At the SCAN level, AlGa₃Sb₄ [#9] (remark: doubtful: it includes the strain energy of another functional's geometry) shows an E_rel (reference: Cm ordering, 42% unlike pairs) of 0.013 meV/atom.